DFT results

Al2CO (aluminium monoxycarbide) (space group P-6m2, hexagonal) by DFT (PBE) => average volume per atom 10.7 Å³/atom